Calculated properties

tetragonal AuAlF5 (space group P4/n) by rVV10 (remark: doubtful: differences from other cells or methods may come from unequal k-meshes, smearings or other settings) → mean density of states in a window of roughly ±0.4 eV centred on EF 0.239 states/eV per atom
zinc-blende titanium(III) nitride by PBEsol+DMFT → largest persistent d-electron local moment in the paramagnet 0.040 μ_B, maximum instantaneous local moment of a d shell 1.404 μ_B, quasiparticle mass enhancement 1.150
tetragonal V5MnFe4 (space group P4/mmm), +1.5% biaxial strain in the (001) plane by MGGAC (remark: doubtful) → magnetic moment 0.32 μ_B/atom
triclinic ordered MgSi0.5Ge0.5PAs (space group P1), P1 order with 58% unlike pairs by GGA-PBEsol → atomic volume 22.6 A^3/atom